Simulation summary

- a-SiO2 (4.1 OH/nm²), SiH3(NSi2H6) adsorbed, cell footprint 1.45 nm²: HSE06-D3(BJ)//r2SCAN+rVV10 (remark: not checked against measurements; one patch of a glass that a learned potential made; the slab has a lower form) adsorption energy of the intact molecule, negative when bound -0.92 eV